Calculated properties

According to HSE06 (partly with r2SCAN force constants) + T-matrix and Boltzmann transport, the Se_C defect in zinc blende SiC (q = +2, no scattering by free electrons or holes) (remark: the same calculation in r2SCAN missed its lab check on dopants that give free carriers; the defect's scattering is probably a little low; may not be converged in the phonon mesh; rough, as it's largely extrapolated to long waves) has a lattice thermal conductivity at 300 K (1e21 defects/cm³) of 83.1 W/(m K).